DFT results

Calculations on LiAl3N2O2F12 in R-3m with the Bethe-Salpeter equation for an X-ray absorption spectrum (on r²SCAN's bands) yield a X-ray absorption cross section at the first maximum of the oxygen K edge from the Bethe–Salpeter equation of 9.47 Mb.

With the Bethe-Salpeter equation for an X-ray absorption spectrum (on r²SCAN's bands), we obtain for Ga3OCl5 in P-1 a X-ray absorption cross section at the first maximum of the oxygen K edge from the Bethe–Salpeter equation of 3.40 Mb.

Calculations on Bi2OF4 in R-3m with the Bethe-Salpeter equation for an X-ray absorption spectrum (on r²SCAN's bands) yield a X-ray absorption cross section at the first maximum of the oxygen K edge from the Bethe–Salpeter equation of 3.36 Mb.

With the Bethe-Salpeter equation for an X-ray absorption spectrum (on r²SCAN's bands), we obtain for (NO)(BF4) in P212121 (element: O) a X-ray absorption cross section at the first maximum of the oxygen K edge from the Bethe–Salpeter equation of 9.90 Mb.

With the Bethe-Salpeter equation for an X-ray absorption spectrum (on r²SCAN's bands), we obtain for CsW2(NO2)F14 in P-1 a X-ray absorption cross section at the first maximum of the oxygen K edge from the Bethe–Salpeter equation of 7.73 Mb.

With the Bethe-Salpeter equation for an X-ray absorption spectrum (on r²SCAN's bands), we obtain for OF in C2 a X-ray absorption cross section at the first maximum of the oxygen K edge from the Bethe–Salpeter equation of 7.09 Mb.

Calculations on V3(O2)F13 in P-1 with the Bethe-Salpeter equation for an X-ray absorption spectrum (on r²SCAN's bands) (remark: at one of O's 2 sites) yield a X-ray absorption cross section at the first maximum of the oxygen K edge from the Bethe–Salpeter equation of 2.04 Mb.

Calculations on V(O2)F3 in Cmcm with the Bethe-Salpeter equation for an X-ray absorption spectrum (on r²SCAN's bands) yield a X-ray absorption cross section at the first maximum of the oxygen K edge from the Bethe–Salpeter equation of 2.70 Mb.

With the Bethe-Salpeter equation for an X-ray absorption spectrum (on r²SCAN's bands), we obtain for Ca4(O2)F6 in P63/mmc a X-ray absorption cross section at the first maximum of the oxygen K edge from the Bethe–Salpeter equation of 5.58 Mb.